First-principles data

Calculations on Mg6CrS8 (Fm-3m) with r2SCAN yield a plasma frequency of 1.36 eV, a rms Fermi velocity of 1.37 ×10⁵ m/s, a resistivity times mean free path of 39.0 ×10⁻¹⁶ Ω m² and a spin polarisation of current of 26 %.

With r2SCAN+rVV10, we obtain for BaRh2Sb (R-3m) an electrons per atom (filled shells, Sb 5p) of 3.6 and a band centre from the Fermi level (filled shells, Sb 5p) of -3.76 eV.